Computed values

According to PBEsol at r2SCAN's lattice, interstitial O in cubic Y2O3 (charge +2, C1 symmetry) has an average O–O bond length over 2 bonds to the defect O of 1.465 Å.